Computed values

crystal	symmetry	method	result
CsAuCuTe2	Cmme	GGA-PBEsol	cell volume per atom 31.2 Å3/atom
orthorhombic magnesium cadmium zinc oxide MgCd2ZnO4	No. 38	HSE	computed energy gap 1.91 eV